First-principles data

Compound; Theory; Remark; Thermodynamic energy threshold E_thr at 0 K [eV]
process e⁻ + Bi(SiH3)3 → Bi(SiH3)2⁻ + SiH3 (DEA, gas phase); B2GP-PLYP-D3(BJ)//ωB97X-D3(BJ); not checked against measurements; 0.46